{"formula": "one Y atom on free-standing monolayer 1H-MoS2 with Nb in place of one Mo", "case": "where it lands", "xc": "r2SCAN+rVV10", "remark": "this method missed its lab check", "absolute out-of-plane displacement from the sheet mid-plane [Å]": 3.41}
{"formula": "lone calcium atom on a free-standing one-layer 1T-PtSe2 membrane with two Se vacancies, one in each face and as near each other as possible", "case": "activated state for permeation through the membrane", "xc": "r2SCAN+rVV10", "absolute out-of-plane displacement from the sheet mid-plane [Å]": 0.00, "Ca Bader charge [e]": 1.42, "Hirshfeld spin population of Ca, N↑ − N↓ [Bohr magnetons]": 0.00, "net spin magnetization [Bohr magnetons]": 0.0, "minimum Ca–Pt distance [Å]": 2.61, "minimum Ca–Se distance [Å]": 3.11}
{"formula": "one K atom on free-standing monolayer 1H-MoSe2 with a vacancy of one Mo and all its six Se neighbours", "case": "where it lands", "xc": "r2SCAN+rVV10", "remark": "this method missed its lab check", "absolute out-of-plane displacement from the sheet mid-plane [Å]": 2.47}
{"formula": "single Mn atom on unsupported pristine trigonal-prismatic (1H) monolayer WSe2 at 4% equibiaxial tensile strain", "case": "at its most stable site", "xc": "r2SCAN+rVV10", "absolute out-of-plane displacement from the sheet mid-plane [Å]": 0.01, "Mn Bader charge [e]": 0.60, "Hirshfeld spin population of Mn, N↑ − N↓ [Bohr magnetons]": 2.57, "net spin magnetization [Bohr magnetons]": 3, "minimum Mn–W distance [Å]": 2.36, "minimum Mn–Se distance [Å]": 2.55}